First-principles data

When rutile TiO2 (space group P4_2/mnm) (uniaxial [001] strain of +2%, laterally clamped) is calculated with PBEsol, the strain energy is 5.924 meV per atom and the uniaxial stress (+ tensile, − compressive) is 9.360 GPa.
We ran PBE+D3(BJ) on Mo4Se4TeS3 (space group Cm) (+2% uniaxial strain along [100]) (remark: doubtful) and found that its CBM effective mass is 0.59 m_e.